First-principles data

GaBP2 [P3m1], neutral Ga vacancy (site 2 of 2), 32-atom cell; r²SCAN (remark: doubtful: the moment doesn't fit the electron count, so bands are partly filled on this k-mesh); net spin magnetization integrated over the cell: 0.874 μ_B; maximum local spin moment: 0.075 μ_B
Zn3Cd4MgS8 [P3m1], substitutional arsenic impurity at the sulfur site (site 5 of 8), 1 in 24; HSE (remark: doubtful: a missing or small moment may come from starting with too little spin, or none); net spin magnetization integrated over the cell: 0.000 μ_B; maximum local spin moment: 0.000 μ_B
scheelite calcium tungstate, substitutional manganese impurity at the tungsten site, 12.5% Mn; GGA-PBEsol; net spin magnetization integrated over the cell: 1 μ_B; maximum local spin moment: 0.727 μ_B
SnBi2SrO6 [R3], neutral vacancy on the bismuth sublattice (site 1 of 2), 30-atom cell; rSCAN (remark: doubtful); net spin magnetization integrated over the cell: 1 μ_B
Ge7C [Imm2], substitutional manganese impurity at the germanium site (site 5 of 7), 1 in 28; r²SCAN (remark: doubtful: the moment doesn't fit the electron count, so bands are partly filled on this k-mesh); net spin magnetization integrated over the cell: 3.505 μ_B; maximum local spin moment: 3.549 μ_B
NaLiTe [Pnma], Br substituting for Te, 1 in 8; r²SCAN (remark: doubtful); net spin magnetization integrated over the cell: 0.454 μ_B; maximum local spin moment: 0.010 μ_B
UNI, neutral vacancy on the nitrogen sublattice in a sheet, 24-atom cell; GGA-PBEsol; net spin magnetization integrated over the cell: 18.96 μ_B; maximum local spin moment: 1.697 μ_B
monoclinic zirconia [P21/c], substitutional bismuth impurity at the zirconium site, 1 in 16; r²SCAN; net spin magnetization integrated over the cell: 1 μ_B; maximum local spin moment: 0.159 μ_B
Al3Sc4N7 [R3m], substitutional carbon impurity at the nitrogen site (site 2 of 7), 14.3% C; AM05 (remark: doubtful); net spin magnetization integrated over the cell: 0.074 μ_B; maximum local spin moment: 0.031 μ_B
K2H6PbO6 [R-3], In substituting for Pb, 1 in 4; r²SCAN; net spin magnetization integrated over the cell: 1 μ_B; maximum local spin moment: 0.064 μ_B
Ta2O5 [Pmmn], Cr substituting for Ta, 25% Cr; mTASK; net spin magnetization integrated over the cell: 1.002 μ_B; maximum local spin moment: 1.385 μ_B
zinc tungstate [P2/c], substitutional scandium impurity at the zinc site, 25% Sc; r²SCAN+D3(BJ)-ATM; net spin magnetization integrated over the cell: 1 μ_B; maximum local spin moment: 0.210 μ_B
PoI4 [P-1], S substituting for I (2-fold site), 1 in 24; r²SCAN+D4; net spin magnetization integrated over the cell: 1 μ_B; maximum local spin moment: 0.484 μ_B
V2AgNaO4F4 [P2/c], substitutional lead impurity at the silver site, 1 in 4; r²SCAN+rVV10; net spin magnetization integrated over the cell: 1 μ_B; maximum local spin moment: 0.376 μ_B
copper cobaltite [Fd-3m], neutral vacancy on the oxygen sublattice, 28-atom cell; HSE12s; net spin magnetization integrated over the cell: 4 μ_B; maximum local spin moment: 0.868 μ_B
Ta2VO6 [P42/mnm], Te substituting for Ta, 1 in 8; Hartree-Fock (remark: not the ground state; doubtful: the moment doesn't fit the electron count, so bands are partly filled on this k-mesh); net spin magnetization integrated over the cell: 12 μ_B; maximum local spin moment: 2.516 μ_B
RuLaBa2O6 [R-3], neutral vacancy on the oxygen sublattice, 30-atom cell; r²SCAN+D3(BJ) (remark: not the ground state); net spin magnetization integrated over the cell: 7 μ_B; maximum local spin moment: 1.638 μ_B
AuNi3 [I4/mmm], substitutional lithium impurity at the nickel site (site 1 of 2), 4.17% Li; GGA-PBEsol (remark: doubtful: the k-mesh, or the interpolation on it, may be too coarse); net spin magnetization integrated over the cell: 12.15 μ_B
GaAl3N3P [Pm], Cd substituting for Ga, 1 in 4; mBJ (remark: doubtful); net spin magnetization integrated over the cell: 0.500 μ_B; maximum local spin moment: 0.092 μ_B
Tl3FeCl5 [Fmmm], Cd substituting for Tl (9-fold site), 1 in 12; r²SCAN; net spin magnetization integrated over the cell: 15 μ_B; maximum local spin moment: 3.392 μ_B
wolframite-type magnesium molybdate [P2/c], substitutional bismuth impurity at the molybdenum site, 1 in 4; GGA-PBEsol; net spin magnetization integrated over the cell: 1 μ_B; maximum local spin moment: 0.208 μ_B
CaSrNI [P-6m2], neutral vacancy on the nitrogen sublattice, 32-atom cell; vdW-DF-cx (remark: doubtful: a missing or small moment may come from starting with too little spin, or none); net spin magnetization integrated over the cell: 0.000 μ_B; maximum local spin moment: 0.000 μ_B
Al2InBN4 [P-42m], neutral vacancy on the aluminum sublattice, 64-atom cell; GGA-PBEsol; net spin magnetization integrated over the cell: 3 μ_B; maximum local spin moment: 0.345 μ_B
Rh3CoGa4 [P4/mmm], neutral Rh vacancy (14-fold site), 32-atom cell; GGA-PBEsol (remark: doubtful); net spin magnetization integrated over the cell: 1.672 μ_B